First-principles data

trigonal SnNbSeTe$_3$ (P3m1, #156) by r²SCAN-L (remark: doubtful: it includes the strain energy of another functional's geometry) => ΔE$_f$ -0.28 eV per atom
tetragonal PdTi$_2$Mg$_2$ (I4/mmm, #139) by OFR2 => volume per atom 17.7 Å³ per atom
Na2TlPO4 (Imm2) by MACE-MPA-0 (machine-learned potential) => ΔE$_f$ -2.03 eV per atom
PbNbP2O8 (C2/m), on the lattice of BaNbP2O8 by WC (remark: doubtful: a missing or small moment may come from starting with too little spin, or none) => D(E) averaged from about 0.4 eV below to about 0.4 eV above E$_F$ 0.436 states/eV per atom